Formula, Space group, System, Functional, Remark, Result, experimental value
Cd2InN, R-3m, -, SevenNet-l3i5 (machine-learned potential), -, energy of formation 0.39 eV per atom, -
Sr4PbTe4Se, "Cm, #8", -, HSE06, -, calculated band gap 2.37 eV, -
Ba3CuN2O, "P4/mmm, #123", -, SevenNet-0 (machine-learned potential), -, bulk modulus 55 GPa, -
CoNiB, "Fmmm, #69", -, r2SCAN+rVV10, -, density of states within about 0.4 eV of the Fermi level 0.769 states/eV per atom; spin polarisation near the Fermi level -48.13 %; largest spin moment on one atom 1.427 μB, -
YGe, "P21/m, #11", -, r2SCAN+SOC, -, volume 22.7 Å³ per atom, -
BaO, P63/mmc, -, r²SCAN, -, lattice constant a 4.537 Å; lattice constant c 5.574 Å; density 5.124 g/cm³; mean distance to the nearest neighbour 2.619 Å, BaO (Fm-3m): density = 5.992 g/cm³
Al4GeHfO10, "Amm2, #38", -, HSE06, -, lattice constant a 9.865 Å; lattice constant b 3.587 Å; lattice constant c 9.428 Å; density 5.166 g/cm³; mean distance to the nearest neighbour 1.849 Å; shortest distance from Al to its first shell of neighbours 1.793 Å, -
SiSn, I213, -, rev-vdW-DF2, -, density of states within about 0.4 eV of the Fermi level 0.399 states/eV per atom, -
WRh5, "P-62m, #189", -, PBEsol, -, lowest optical phonon at the zone centre (negative if imaginary) 144.4 cm⁻¹; resistivity from phonons at 300 K (in the basal plane) 18.50 μΩ cm; resistivity from phonons at 300 K (along c) 11.67 μΩ cm; electron-phonon coupling constant λ 0.345; electrons' mean free path at 300 K 5.947 nm, -
TeSe2, "C2, #5", -, rev-vdW-DF2, -, calculated band gap 0.32 eV, -
Ga6N5As, P31m, -, PBEsol, doubtful, static permittivity 13.0, -
Ti2Cu2C, R-3m, on the lattice of Ti2Au2C, PBEsol, -, "resistivity times mean free path, ρλ (along c) 20.07 10⁻¹⁶ Ω m²", -
6H-silicon carbide, -, (0001) plane strained biaxially by +1.6%, DD-PBE0, -, calculated smallest direct gap 4.071 eV, "unstrained SiC (3C, F-43m): smallest direct gap = 6.0 eV (298 K)"
BeCu2BrCl3, Cm, -0.8% biaxial strain in the (010) plane, RS-DDH, -, calculated band gap 4.89 eV, -
Sr3MgN, "Pm-3m, #221", -, optB88-vdW, -, density of states within about 0.2 eV of the Fermi level 0.782 states/eV per atom, -
W2AlNi, "Pmm2, #25", -, PBEsol, -, "density of states within about 0.2 eV of the Fermi level 0.900 states/eV per atom; mean Fermi velocity 2.660 10⁵ m/s; Drude plasma energy (mean over directions) 4.230 eV; resistivity times mean free path, ρλ (mean over directions) 9.489 10⁻¹⁶ Ω m²", -